Computed values

crystal  space group  case  theory  result
ordered CuZn0.5Cd0.5GaS3  #1  +1.2% biaxial strain in the (001) plane  DFT (LDA)  hole effective mass m_h* harmonically averaged over directions 0.352 mₑ
hexagonal tungsten carbide  -  -3% uniaxial strain along [11-20]  DFT-HSE06  density of electronic states g(E) within roughly 0.2 eV on either side of the Fermi level 0.089 states/eV per atom; total energy per atom referenced to zero strain 22.16 meV atom⁻¹; uniaxial normal stress (compression negative) -23.75 GPa
cubic Laves phase PuRh2  -  -  SOGGA  net magnetic moment μ 1.56 Bohr magnetons per atom
TlAu2PO4  #121  -  DFT-r2SCAN  effective mass of electrons 0.50 mₑ